crystal; case; theory; remark; result
bare (100) face of TiN; "surface Ti atom (bonded to 5 N, and to N of the adsorbate; 0.1 Å below the adsorbate-free surface's top heavy atom; one of 2 alike) beside intact adsorbed SiMe2(NMe2)2, adsorption density 0.86 nm⁻²"; PBEsol ΔSCF on r2SCAN+rVV10 geometries; "its lab check passed, but had no case like this; its calibration, in a metal, may not carry over; the hole is probably overscreened in this small cell"; binding energy Eb of the titanium 2p3/2 level with respect to the Fermi energy after calibration to one experimental line 454.88 eV
orthorhombic Hf₀.₅Zr₀.₅O₂ capacitor with TiN(111) electrodes; "Ti atom (bonded to 3 N at 2.05 to 2.10 Å, 1 O at 2.31 Å and 1 Zr at 3.46 Å; in the electrode's outer plane that the polarization points towards) in a stack"; r2SCAN ΔSCF; "atoms' shifts narrowly missed their lab check; one small model of the interface; the stack's own moments are left out"; "binding energy of the titanium 2p3/2 core level from the Fermi energy, calibrated using one experimental line 454.51 eV; ΔEB(Ti 2p) relative to the mean line inside the electrode -0.61 eV"
bare (001) surface of C54-TiSi₂; "surface Ti atom (bonded to 10 Si; 2.1 Å below the surface's top heavy atom; one of 4 alike)"; PBEsol ΔSCF on r2SCAN+rVV10 geometries; "its lab check passed, but had no case like this; the thin slab distorts; the surface is metastable, as it has a lower form; its calibration, in a metal, may not carry over"; binding energy Eb of the titanium 2p3/2 level with respect to the Fermi energy after calibration to one experimental line 453.67 eV
TiN(001)/monoclinic ZrO₂(010)/TiN(001) capacitor with excess oxygen (5.5 atoms/nm²); "Ti atom (bonded to 1 O at 1.98 Å and 5 N at 2.04 to 2.20 Å; 3.1 Å from the defect's centre; in the electrode's outer plane) at C on O's site (0.8 Å outside the electrode's outer plane) in a stack"; LAK ΔSCF on r2SCAN geometries; "atoms' shifts narrowly missed their lab check; one small model of the interface; includes a wider rearrangement of the stack; atoms move off their sites"; "binding energy of the titanium 2p3/2 core level from the Fermi energy, calibrated using one experimental line 455.75 eV; Ti 2p XPS chemical shift from the mean line of the electrode interior in the defect-free stack 0.83 eV"